Within transition-state theory on HSE06-D3(BJ)//r²SCAN+rVV10, the etch step (*O)3SiH + HF(g) + HF(g) → (*O)2SiHF + *OH + HF(g) (HF breaking the Si-O back bond, with a second HF as the proton's relay) on α-cristobalite SiO2(101) with 4.9 Si-H per nm² (computational cell spanning 1.63 nm² in the surface plane) (remark: r2SCAN+rVV10 missed its lab check on barriers) is found to have a base-10 logarithm of the first-order rate constant in s⁻¹ for reaction of the adsorbed reactant at 25 °C of -3.5, a base-10 logarithm of the first-order rate constant in s⁻¹ for reaction of the adsorbed reactant at 250 °C of 2.7 and a base-10 logarithm of the first-order rate constant in s⁻¹ for reaction of the adsorbed reactant at 600 °C of 5.9.
Within transition-state theory on RPBE//r²SCAN+rVV10, the reaction H* + H* → H2(g) (recombinative desorption) at the two atoms of one dimer (Si-H and Si-H) on otherwise clean Si(001)-2×1, strained by −1.5% in its plane (2.29 nm² cell) (remark: r2SCAN+rVV10 missed its lab check on barriers) is found to have a base-10 logarithm of the barrier-crossing rate constant in s⁻¹ at 400 °C of -3.3, a base-10 logarithm of the barrier-crossing rate constant in s⁻¹ at 600 °C of 0.5, a base-10 logarithm of the barrier-crossing rate constant in s⁻¹ at 800 °C of 3.0 and a base-10 logarithm of the barrier-crossing rate constant in s⁻¹ at 1000 °C of 4.6.